DFT results

β-silicon nitride, neutral Nᵢ, in the nitrogen-rich limit, using a cell of 28 atoms by PET-OMat-S+D3(BJ) (machine-learned potential) => ΔEf 4.9 eV
NaLiNb₂O₆ in R3, neutral Naᵢ, pure-element reservoirs, 40-atom supercell by revTPSS (remark: doubtful: it includes the strain energy of another functional's geometry) => ΔEf 0.5 eV
strontium tungstate in C2/c, neutral v_{W}, pure-element reservoirs, 24-atom supercell by r²SCAN (remark: doubtful) => ΔEf 17.6 eV
Hf2ZrCN2 in P-3m1, neutral C vacancy, 24-atom cell, from the pure elements by MACE-MPA-0 (machine-learned potential) => ΔEf 2.1 eV
spinel zinc gallate in Fd3̄m, neutral v_{Ga}, pure-element reservoirs, 28-atom supercell by r²SCAN => ΔEf 9.7 eV
3C-silicon carbide in F4̄3m, neutral Hᵢ, in the carbon-rich limit, using a cell of 54 atoms by MACE-MPA-0 (machine-learned potential) => ΔEf 1.8 eV
TiSnSe₄ in P3m1, neutral v_{Se} (site 2 of 4), pure-element reservoirs, 24-atom supercell by PBE+D3(BJ) => ΔEf 1.3 eV
CrMoCN in P-6m2, neutral N interstitial, 32-atom cell, from the pure elements by r²SCAN => ΔEf 3.5 eV
Cd3HgZnSe5 in Cm, neutral Zn vacancy, 40-atom cell, from the pure elements by PBEsol (remark: doubtful: it relaxed to a cell whose proportions differ from the given one's by over 8%) => ΔEf 3.0 eV
Mg6SeSTe4 in C2/m, neutral S interstitial, 36-atom cell, from the pure elements by r²SCAN (remark: doubtful: it includes the strain energy of another functional's geometry) => ΔEf 0.6 eV
ordered Si₀.₅Ge₀.₅ in Pmma, neutral v_{Si}, +3% biaxial strain in the (010) plane (cubic {110}), 32-atom supercell, Si-rich conditions by SevenNet-l3i5 (machine-learned potential) => ΔEf 2.2 eV
ZrTiS4 in P-3m1, neutral Zr vacancy, 24-atom cell, from the pure elements by PET-OMat-S (machine-learned potential) (remark: doubtful: it includes the strain energy of another functional's geometry) => ΔEf 8.5 eV
InScAl₄N₆ in P3m1, neutral v_{N} (site 5 of 6), pure-element reservoirs, 36-atom supercell by MACE-MPA-0 (machine-learned potential) => ΔEf 4.2 eV
Ba₃Sr₃GaBiO₂ in P4̄m2, neutral v_{Ba} (14-fold site), pure-element reservoirs, 30-atom supercell by BLYP (remark: doubtful: it includes the strain energy of another functional's geometry) => ΔEf 0.1 eV
GeSi₂N₄ in Cc, neutral v_{Si} (site 2 of 2), pure-element reservoirs, 28-atom supercell by PBEsol => ΔEf 10.4 eV
ordered Ga₀.₅Al₀.₅N in P3m1, neutral v_{N} (next to 4 Al), (0001) biaxial strain ε = +1.6%, 32-atom cell, relative to the pure elements by PET-OMat-S (machine-learned potential) => ΔEf 4.6 eV